{"formula": "Pu₂Ir₅B₄", "sg": "Fmmm, #69", "xc": "r²SCAN", "states at the Fermi level [per eV per atom]": 0.42}
{"formula": "Ba3Pt2Zn", "sg": "Pnma", "xc": "r²SCAN", "mean Bader charge (Ba) [e]": 1.13, "mean Bader charge (Pt) [e]": -1.65, "mean Bader charge (Zn) [e]": -0.08}
{"formula": "Sr2Mg3H10", "sg": "C2/m", "xc": "r²SCAN", "shear modulus [GPa]": 30.1, "Young's modulus [GPa]": 73.7, "Poisson ratio": 0.23, "density [g/cm³]": 2.50, "hydrostatic bulk modulus [GPa]": 44.5, "universal anisotropy index": 0.38}
{"formula": "Pd₂CuZn₉", "sg": "P1̄, #2", "xc": "r²SCAN", "mean Bader basin volume (Pd) [Å³]": 16.9, "mean Bader basin volume (Cu) [Å³]": 13.1, "mean Bader basin volume (Zn) [Å³]": 13.3}